Calculated properties

We ran r²SCAN+rVV10 on a loss peak (mostly the antisymmetric N-H stretch of NH2 bonded to two Hf) in the infrared difference spectrum (after less before, reacting groups only, field normal to the surface, 20 cm-1 line width) of the step N-H* + SiMe3(NMe2) → N-SiMe3* + HNMe2 on m-HfO2(001), aminated, with bridging NH2 and bridging OH densities of 3.8 and 3.8 per nm² respectively (in-plane cell area of 1.1 nm²) (remark: not checked against measurements; the product may have lower forms) and found that its decrease in IR intensity per cell (single-line equivalent, matched by peak height) is 1.3 km/mol.